First-principles data

compound, space group, system, method, result
CaCuFe2O5, P21/m, -, r²SCAN, average volume per atom 10.5 A^3/atom
LiAl(AsO4)F, P-1, -, r²SCAN, formation energy per atom -2.46 eV per atom
NaCrTcO4, P1, transition: Curie, r2SCAN linear response, Curie-Weiss temperature from linear response -563 K
Sr2NiH4, C2/m, -, r²SCAN, total magnetic moment per atom 0.00 μB per atom
K2LiVP2, Ibam, -, r2SCAN+rVV10, average volume per atom 22.5 A^3/atom
LuO2H, P63/mmc, -, PBE, mass per unit volume 7.35 g cm⁻³; formation energy with respect to competing phases 75 meV atom⁻¹; E_coh per atom 5.69 eV per atom
CeB2C2, P4/mbm, -, PBEsol, f-electron excitation energy to the unoccupied bands in the Hubbard-I approximation 1.8 eV
Mn2TiSn, Fm-3m, -, r2SCAN+rVV10, total magnetic moment per atom 1.26 μB per atom